PBEsol+D3(BJ)-ATM run on L10 VIr (P4/mmm) (remark: without LO-TO splitting) finished: top zone-centre optical mode = 260 1/cm
SCAN+rVV10 run on Nb2N (R-3m), at 8 GPa finished: calculated Eg = 0.00 eV [measured: Nb2N (hexagonal, P63/mmc) at ambient pressure: band gap 0 eV (a metal, no gap)]